Computed values

GGA-PBEsol predicts that the Co_Rh defect in SnRhZrLi (space group F4̄3m) (1/8 substitution) has a substitution energy of 1.06 eV.
r²SCAN predicts that the Mo_Nb defect in Sn₄NbTi (space group I4/mcm) (1/4 substitution) has a substitution energy of 0.21 eV.
PET-OMat-S (machine-learned potential) predicts that the Co_Cr defect in CuAl2-type Cr₂B (1/16 substitution) has a substitution energy of 0.27 eV.
GGA-PBEsol gives the Au_Pt defect in L12 Pt₃Cr (space group Pm3̄m) (1/24 substitution) a substitution energy of 0.64 eV.